La2Sc2TeSe5 [Amm2] / r2SCAN+D4 / bulk modulus 66 GPa
barium zinc oxysulfide [P6_3mc] / r2SCAN meta-GGA / bulk modulus 61 GPa
Sc2ZnB6 [R-3m] / r2SCAN meta-GGA / bulk modulus 185 GPa
MgZr4N6 [C2/c] / r2SCAN meta-GGA / bulk modulus 185 GPa
HfZrSe2S4 [Pm] / r2SCAN+rVV10 / bulk modulus 43 GPa
Cs2CoSnO4 [I-4] / r2SCAN+U / bulk modulus 54 GPa
ZnSi2PN5 [P2_1] / r2SCAN meta-GGA / bulk modulus 162 GPa
La5Mo2O12 [C2] / r2SCAN+U / bulk modulus 136 GPa
MgNb5Sb2 [P-4m2] / r2SCAN+rVV10 / bulk modulus 154 GPa
HgGeTe [P3m1] / r2SCAN+rVV10 / bulk modulus 24 GPa
Ca5SnGeTe3 [Amm2] / r2SCAN meta-GGA / bulk modulus 41 GPa
CaSnSe2 [R-3m] / r2SCAN+rVV10 / bulk modulus 54 GPa
La2FeMoO6 [P2_1/c] / r2SCAN+U / bulk modulus 176 GPa
sodium orthoniobate [I-43m] / r2SCAN meta-GGA / bulk modulus 73 GPa
TcIrSi3 [Pbcn] / DFT (PBEsol) / bulk modulus 226 GPa
KNa5AlAs3 [P-1] / r2SCAN meta-GGA / bulk modulus 26 GPa
TlSbSe2 [C2/c] / r2SCAN+rVV10 / bulk modulus 26 GPa
Li2Ge3B12 [P4_2/mmc] / r2SCAN meta-GGA / bulk modulus 148 GPa
ZrRhAs [F-43m] / DFT (PBEsol) / bulk modulus 163 GPa
Ir2Sn3 [P-3m1] / r2SCAN meta-GGA / bulk modulus 147 GPa
YMgAlB6 [Pmma] / r2SCAN meta-GGA / bulk modulus 177 GPa
Si4B30As4P [P-1] / r2SCAN+rVV10 / bulk modulus 167 GPa
Ti5C4H [P3m1] / r2SCAN meta-GGA / bulk modulus 217 GPa
Cu64O [Amm2] / r2SCAN meta-GGA / bulk modulus 161 GPa
Ba10Mg2Al2OsTa2W3O30 [Immm] / r2SCAN+U / bulk modulus 157 GPa
Y3Zr9Pt9Au3Sb14As2 [R3] / r2SCAN meta-GGA / bulk modulus 118 GPa
MgHfS3 [R3c] / r2SCAN meta-GGA / bulk modulus 87 GPa
CsIr5S8 [C2/m] / r2SCAN meta-GGA / bulk modulus 87 GPa
anatase-type stannic oxide / r2SCAN meta-GGA / bulk modulus 166 GPa; vs expt.: SnO2 (P42/mnm): bulk modulus = 212.3 GPa (adiabatic)
CsSr2LaNi8P8 [P4/nmm] / DFT (PBEsol) / bulk modulus 71 GPa
CaSc3O2N2 [R-3m] / r2SCAN meta-GGA / bulk modulus 178 GPa
cubic perovskite CsCdBr3 [Pm-3m] / r2SCAN+rVV10 / bulk modulus 32 GPa